{"formula": "MoOCl4* on Al-precovered Mo(110), 14.3 Al nm⁻²", "case": "slab area 1.12 × 10⁻¹⁴ cm² per cell", "xc": "rev-vdW-DF2", "remark": "this method missed its lab check on clean surfaces; it may split as it lands", "adsorption energy (negative if bound) [eV]": -4.16}
{"formula": "trisilylamine adsorbed on chlorinated rutile TiO2(110), with 2.6 terminal Cl and 2.6 bridging Cl per nm²", "case": "associative (non-dissociative) adsorption at 0.87 nm⁻²", "xc": "RPBE-D3//r2SCAN+rVV10", "remark": "not checked against measurements; depends on the slab's thickness; at best metastable, as a reacted form is lower in r2SCAN+rVV10", "adsorption energy (negative if bound) [eV]": -0.84}
{"formula": "adsorbed CH3CH(CH3)OH on Ru(0001) bearing 0.6 preadsorbed 4-isopropyltoluene (p-cymene) molecules per nm²", "case": "1.59 nm² cell, cymene: p-cymene", "xc": "r2SCAN+rVV10//rev-vdW-DF2", "remark": "the same calculation in rev-vdW-DF2 missed its lab check on clean surfaces", "adsorption energy (negative if bound) [eV]": -1.03}
{"formula": "HI(ads) on Ti5Si3(0001) with Si/Ti termination", "xc": "RPBE//rev-vdW-DF2", "remark": "the same calculation in rev-vdW-DF2 missed its lab check; the program warned about an electronic state; some starts fell apart, so it may be short-lived", "adsorption energy (negative if bound) [eV]": -0.24}
{"formula": "ZnEt2 adsorbed on GaAs(110), with one OH on each top Ga and one H on each top As", "case": "coverage 0.74 per nm², intact", "xc": "r2SCAN+rVV10", "remark": "not checked against measurements; the surface is metastable, as it has a lower form", "adsorption energy (negative if bound) [eV]": -0.87}
{"formula": "Si2H6 on tetragonal MoSi2(112), Si-terminated, precovered with CO (9.7 nm⁻²)", "case": "slab area 1.24 × 10⁻¹⁴ cm² per cell", "xc": "r2SCAN+rVV10//rev-vdW-DF2", "remark": "the same calculation in rev-vdW-DF2 missed its lab check on clean surfaces; the surface itself rearranges; the layer has a lower arrangement that the search missed; may include a further rebuilding of the surface", "adsorption energy (negative if bound) [eV]": -0.35, "change in adsorption energy from the clean surface (positive if weaker) [eV]": 0.03}
{"formula": "CoCp2 adsorbed on Co/Si-terminated CoSi(100) precovered with 2.6 N(CH3)2 per nm²", "case": "slab area 1.56 × 10⁻¹⁴ cm² per cell", "xc": "rev-vdW-DF2", "remark": "this method missed its lab check on clean surfaces", "adsorption energy (negative if bound) [eV]": -1.00, "change in adsorption energy from the clean surface (positive if weaker) [eV]": 0.40}
{"formula": "AlN(10-10) with one NH2 on each top Al and one H on each top N, with adsorbed WF6", "case": "associative (non-dissociative) adsorption at 1.08 nm⁻²", "xc": "RPBE-D3//r2SCAN+rVV10", "remark": "not checked against measurements; at best metastable, as a reacted form is lower in r2SCAN+rVV10; a bond of the surface opens", "adsorption energy (negative if bound) [eV]": -0.91}
{"formula": "OH on bare Si(111)-(2×2) featuring adatoms and rest atoms", "case": "associative (non-dissociative) adsorption at 0.65 nm⁻²", "xc": "r2SCAN+rVV10", "remark": "this method missed its lab check; the gap nearly closes, so it's sensitive to the cell and method", "adsorption energy (negative if bound) [eV]": -4.46}
{"formula": "SiH2Cl2 on hydroxylated SrO-terminated tetragonal SrTiO3(001) with 3.3 μ2-OH (Sr–OH–Sr) and 3.3 lattice OH per nm²", "case": "associative (non-dissociative) adsorption at 0.83 nm⁻²", "xc": "rev-vdW-DF2//r2SCAN+rVV10", "remark": "not checked against measurements; partly dissociated, with a bond stretched by over 18%; the real surface's reconstruction is left out; the surface is metastable, as it has a lower form; at best metastable, as a reacted form is lower in r2SCAN+rVV10; a bond of the surface opens", "adsorption energy (negative if bound) [eV]": -2.19}
{"formula": "SiH3(NMe2) adsorbed on α-quartz SiO2(10-10) with 7.6 vicinal silanols per nm²", "case": "associative (non-dissociative) adsorption at 0.76 nm⁻²", "xc": "r2SCAN+rVV10", "remark": "this method missed its lab check", "adsorption energy (negative if bound) [eV]": -0.76}
{"formula": "NH2 adsorbate on a bare diamond(100) slab, symmetric (2×1) dimer reconstruction", "case": "associative (non-dissociative) adsorption at 0.99 nm⁻²", "xc": "ωB97M-V//r2SCAN+rVV10", "remark": "the same calculation in r2SCAN+rVV10 missed its lab check", "adsorption energy (negative if bound) [eV]": -3.73}